Calculations on Sn6SSe3Te2 (space group P3m1) with r2SCAN yield a volume of 28.9 Å³ per atom.

Calculations on Zn3N2 (space group Fmmm) (-2.4% uniaxial strain along [001]) with r2SCAN yield a volume of 11.5 Å³ per atom.

With EAM (force field), we obtain for W7Co6 (space group R-3m) (-2.4% biaxial strain in the (10-10) plane) a volume of 13.8 Å³ per atom.

With rVV10, we obtain for Ge2SbTe2Se (space group Pm) a volume of 30.1 Å³ per atom.